Calculated properties

crystal & symmetry & case & functional & unpaired electrons (charge -1) & unpaired electrons (charge -2) \\
\hline
Mg₂ZnTe₃ & #9 & V_{Mg} center, crystallographic site 4a located at 0, 0.08, 0 & r2SCAN+rVV10 with HSE06 band edges & 1 & 0.00 \\